bare ruthenium (0001) substrate, band of the symmetric Ti-Cl stretch of Cl bonded to Ru and Ti (mixed with the Ti-Cl stretch of Cl bonded to two Ru and Ti; Ru-Ti stretch of Ti bonded to three Cl and Ru; one mode per cell) at the reacting site after the step TiCl4 → TiCl3* + Cl*, 1.0 nm² surface cell
functional: rev-vdW-DF2
remark: the product may have lower forms
avg. bond length (stretching bonds): 2.334 Å

amorphous InGaZnO₄ with a surface OH density of 6.9 nm⁻², band of the O-H stretch of weakly hydrogen-bonded OH bonded to Ga and In (one mode per cell) at the reacting site after the step O-SiH2(NEt2)* + H2O → O-SiH2(OH)* + HNEt2 (earlier: SiH2(NEt2)2 binds at O-H and loses NEt2 as HNEt2), 1.2 nm² surface cell
functional: r2SCAN+rVV10
remark: one small patch, and a learned potential made the glass; the product may have lower forms
avg. bond length (stretching bonds): 0.967 Å
bond-parallel Cartesian force constant k∥ between the two bonded atoms: 47.0 eV/Å²
hydrogen-bond length from H to H: 1.97 Å

α-cristobalite SiO₂(101) surface with 4.9 single silanol groups per nm², band of the symmetric C-H stretch of CH3 bonded to N (2 modes per cell) at the reacting site after the step O-HfCl3* + Me2NNH2 → O-HfCl2(NHNMe2)* + HCl (earlier: HfCl4 binds at O-H and loses Cl as HCl), 1.6 nm² surface cell
functional: rev-vdW-DF2
remark: the product may have lower forms
avg. bond length (stretching bonds): 1.105 Å

HfO₂(001) (monoclinic, hydroxylated, 7.6 bridging OH/nm²), band of the Hf-Cl stretch of Cl bonded to Hf (the higher in wavenumber of 2 such; one mode per cell) at the reacting site before the step O-H* + O-HfCl3* → (O)2HfCl2* + HCl (earlier: HfCl4 binds at O-H and loses Cl as HCl; one surface proton had also moved), 1.1 nm² surface cell
functional: rev-vdW-DF2
avg. bond length (stretching bonds): 2.380 Å

otherwise hydrogen-terminated Si(111) surface, band of the Si-H stretch of SiH bonded to three Si (one mode per cell) beside the reacting site before the step SiH2Cl2(g) → SiH2Cl* + Cl* (at two neighbouring top atoms (bare Si and bare Si)), 1.2 nm² surface cell
functional: r2SCAN+rVV10
avg. bond length (stretching bonds): 1.495 Å
bond-parallel Cartesian force constant k∥ between the two bonded atoms: 15.9 eV/Å²

OH/H-terminated AlN(101̄0) (one OH on each surface Al, one H on each surface N), band of the O-H stretch of weakly hydrogen-bonded OH bonded to Al (4 modes per cell) at the reacting site before the step O-H* + HfCl4 → O-HfCl3* + HCl, 0.9 nm² surface cell
functional: r2SCAN+rVV10
avg. bond length (stretching bonds): 0.965 Å
bond-parallel Cartesian force constant k∥ between the two bonded atoms: 48.5 eV/Å²
H-bond length d(H···O): 2.35 Å

β-Si₃N₄(0001) (NH₂: 6.0 nm⁻², NH: 6.0 nm⁻²), band of the symmetric N-H stretch of weakly hydrogen-bonded NH2 bonded to Si (3 modes per cell) at the reacting site before the step N-H* + Ru(EtCp)(dmpd) → N-Ru(EtCp)* + Hdmpd (dmpd = 2,4-dimethylpentadienyl), 1.5 nm² surface cell
functional: DFT-PBEsol
avg. bond length (stretching bonds): 1.023 Å

bare iridium (111) substrate, band of the C-H stretch of CH2 bonded to C and Ir (the lower in wavenumber of 2 such; one mode per cell) at the reacting site after the step ZnEt* → Zn* + Et* (earlier: ZnEt2 dissociates at its bond to Et), 1.0 nm² surface cell
functional: DFT-PBEsol
remark: the product may have lower forms
avg. bond length (stretching bonds): 1.112 Å

clean germanium (100) surface with p(2×2) dimer buckling, band of the symmetric C-H stretch of CH3 bonded to C (4 modes per cell) at the reacting site after the step Hf(NEtMe)4 → Hf(NEtMe)3* + NEtMe*, 1.3 nm² surface cell
functional: r2SCAN+rVV10
remark: the product may have lower forms
avg. bond length (stretching bonds): 1.094 Å
bond-parallel Cartesian force constant k∥ between the two bonded atoms: 29.4 eV/Å²

bare Cu(111), band of the symmetric Cu-O stretch of O bonded to three Cu and Ru (2 modes per cell) at the reacting site after the step RuO4 → RuO3* + O*, 0.9 nm² cell
functional: r2SCAN+rVV10
remark: the product may have lower forms
avg. bond length (stretching bonds): 2.006 Å
bond-parallel Cartesian force constant k∥ between the two bonded atoms: 4.2 eV/Å²

Si₀.₅Ge₀.₅(100) decorated with OH on each dimer's Si atom and H on its Ge atom, zigzag along the row, band of the antisymmetric C-H stretch of CH3 bonded to Si (6 modes per cell) at the reacting site after the step O-H* + SiMe3(NMe2) → O-SiMe3* + HNMe2, 1.2 nm² surface cell
functional: r2SCAN+rVV10
remark: one random arrangement of the alloy; the product may have lower forms
avg. bond length (stretching bonds): 1.095 Å
bond-parallel Cartesian force constant k∥ between the two bonded atoms: 29.9 eV/Å²

hydroxylated α-Al₂O₃(0001) surface with 15.3 bridging OH groups per nm², band of the O-H stretch of hydrogen-bonded OH bonded to two Al (one mode per cell) at the reacting site before the step Ru(dmbd)(CO)3 → Ru(dmbd)(CO)2* + CO (dmbd = 2,3-dimethylbutadiene), 1.4 nm² surface cell
functional: r2SCAN+rVV10
avg. bond length (stretching bonds): 0.973 Å
bond-parallel Cartesian force constant k∥ between the two bonded atoms: 43.7 eV/Å²
H-bond length d(H···O): 2.08 Å